Simulation summary

| Compound | Space group | Method | Volume [Å3/atom] |
|---|---|---|---|
| In2Ga5AlAs8 | P3m1 | r2SCAN meta-GGA | 24 |
| orthorhombic Na2CsRbSeS | Imm2 | HSE06 hybrid DFT | 31 |
| orthorhombic InAuNi | Imma | DFT (PBEsol) | 18 |
| TaTiSi | I4/mmm | HSE03 | 16 |